Calculated properties

Within r²SCAN+D3(BJ), Y substituting for Ca (18-fold site) in Ca3Mg7In4 (P-1) (1 in 6) is found to have a substitution energy of -0.2 eV.
Within DD-r²SCANH, a neutral Te vacancy in K3NbSeTe3 (R3m) (32-atom cell) is found to have a net spin moment of the cell of 2 μB and a largest spin moment on one atom of 1.388 μB.
Zr_{Ti} (site 1 of 2) in hafnium titanium vanadium nitride (HfTi₂VN₄) (P4mm) (on 1 of 8 sublattice sites) was studied in PBEsol, where its density of states within about 0.4 eV of the Fermi level equals 0.541 states/eV per atom.
A neutral Cl interstitial in LiBaInCl6 (P312) (27-atom cell, from the pure elements) was studied in WC (remark: doubtful: it includes the strain energy of another functional's geometry), where its defect formation energy equals 0.3 eV.
Within r2SCAN, Vac_{W}⁰ (next to 2 Nb and 6 W) in Nb-W-Mo compound NbW₅Mo₂ (C2/m) (24-atom host supercell, chemical potentials taken from the elemental phases) is found to have a defect formation energy of 4.1 eV.
Within HSE06, the Co-Au compound CoAu₅ (P4/mmm) is found to have a net moment of 0.4 μB per atom.
Within PBEsol, Vac_{In}⁰ in Ca-In-Ga compound CaIn₂Ga₂ (I4/mmm) (25-atom host supercell, chemical potentials taken from the elemental phases) is found to have a defect formation energy of 0.3 eV.
Within r²SCAN+SOC, the (010) surface of TiMo3 (Cmmm) (9.0 Å film) is found to have a surface energy of 2.7 J/m².
Within PBEsol, a neutral Zn-on-Al antisite in CaZnAl (C2/m) (36-atom cell) is found to have a density of states within about 0.4 eV of the Fermi level of 0.477 states/eV per atom.
A sheet of ZrSnS₂Se₂ (C2/m) (3 ML) was studied in rVV10, where its cleavage energy equals 0.4 J/m².
Within HSE06, P_{Se} (site 2 of 3) in Zn₆S₂Se₃Te (Cm) (on 1 of 9 sublattice sites) (remark: doubtful: it includes the strain energy of another functional's geometry) is found to have a substitution energy of 2.3 eV.
Au_{Pt} in Fe-Pt-Pd-Cu compound FePtPdCu (I4̄m2) (on 1 of 8 sublattice sites) was studied in r2SCAN, where its density of states within about 0.4 eV of the Fermi level equals 0.413 states/eV per atom, its spin polarisation near the Fermi level equals -41.72 %, its net spin moment of the cell equals 31.54 μB and its largest spin moment on one atom equals 3.461 μB.
Within MS1, Vac_{Ir}⁰ in barium iridium germanide (BaIr₄Ge₆) (I4̄2m) (33 atoms per supercell) is found to have a density of states within about 0.4 eV of the Fermi level of 0.310 states/eV per atom.
Within MACE-MPA-0 (machine-learned potential), the Ni-Zn-Ga compound Ni₃Zn₃Ga (R3̄m) is found to have a volume of 13 Å³ per atom.
A sheet of CrSeI (P2₁/m) (1-layer slab) was studied in HSE06, where its hole mass (harmonic mean over directions) equals 0.627 m_e and its largest spin moment on one atom equals 3.196 μB.
Within r2SCAN, Au_{Mg}⁰ in Mg-Au-Ag compound Mg₂Au₂Ag (P4/mbm) (30 atoms per supercell) is found to have a density of states within about 0.4 eV of the Fermi level of 0.279 states/eV per atom.
Within r2SCAN, Vac_{C}⁰ (site 1 of 3) in hafnium titanium carbide (HfTi₄C₅) (R3̄m) (40 atoms per supercell) is found to have a density of states within about 0.4 eV of the Fermi level of 0.175 states/eV per atom.
Within r2SCAN, Vac_{Sb}⁰ in In₄PAsSb₂ (I4̄2m) (32 atoms per supercell) is found to have a mean outward shift of the defect site's first shell of neighbours of -0.310 Å and a largest shift of a host atom of 0.310 Å.
platinum nickel germanide (PtNi₃Ge₂) (P4mm) was studied in HISS, where its elastic constant C33 equals 365.5 GPa, its elastic constant C44 equals 51.31 GPa and its Poisson's ratio (Hill average) equals 0.369.
Within optB88-vdW, Ti3Pd5 (P4/mmm) is found to have a density of states within about 0.4 eV of the Fermi level of 0.781 states/eV per atom.
Oᵢ⁰ in barium iridium rhodium oxide (BaIrRhO₆) (P312) (27 atoms per supercell) was studied in r2SCAN, where its largest shift of a host atom equals 0.776 Å.
Within HSE06, B2PN (Amm2) is found to have a theoretical band gap of 1.0 eV.
Within HSE06, Pb₄SSe₂Te (Cmmm) is found to have a theoretical widest gap near the Fermi level of 0.710 eV and a theoretical gap between filled and empty levels of 0.710 eV.
Within AM05, Bi substituting for Sn in GeSi5C5Sn (Pm) (1 in 4) (remark: doubtful: it includes the strain energy of another functional's geometry) is found to have a substitution energy of 2.4 eV.
Within PBEsol, a (010) film of Sc7Rh2Se2 (about 14 Å thick (on the ordered crystal's own axes), with Ir for the outermost Rh) is found to have a mean distance to the nearest neighbour of 2.614 Å, a height between the outermost atoms of 12.44 Å and a distance from a replaced site to the nearest atom of the rest of the film of 2.503 Å.
The (010) facet of Ta-W-Mo compound Ta₃WMo (C2/m) (6.8 Å thick layer) was studied in r2SCAN, where its mean distance to the nearest neighbour equals 2.699 Å, its distance between the film's outermost nuclei equals 4.524 Å and its shortest distance between two atoms equals 2.644 Å.
Li₃Lu₃SeS₅ (Cm) was studied in PET-MAD-S 1.6 (machine-learned potential), where its transverse speed of sound in a polycrystal equals 2.513 km/s and its elastic Debye temperature equals 306.5 K.
Within r2SCAN, Cd2Si2SbPAs2 (C2) is found to have an energy of formation of -0.1 eV per atom.
Within r2SCAN, a (110) film of cobalt aluminum silicide (Co₂AlSi) (with a thickness of about 8 Å, orientation given in the ordered crystal's own axes) (remark: doubtful: the cells may be in different spin or electronic states, so their differences needn't come from the stated change) is found to have a work function of 5.0 eV.
The (101) facet of Zr-Cu-Ga compound Zr₄CuGa (P4/mcc) (6.1 Å thick layer) was studied in HSE06, where its theoretical band gap equals 0.0 eV.
Within r2SCAN, Mo_{P}⁰ (site 4 of 7) in tantalum tungsten molybdenum phosphide (Ta₂W₂Mo₃P₇) (P3m1) (56 atoms per supercell) is found to have a mean outward shift of the defect site's first shell of neighbours of 0.113 Å and a largest shift of a host atom of 0.255 Å.
Pt_{Ru}⁰ in Ti-Ru-Pt compound Ti₂RuPt₅ (Pbam) (32 atoms per supercell) was studied in PBEsol, where its density of states within about 0.4 eV of the Fermi level equals 0.490 states/eV per atom.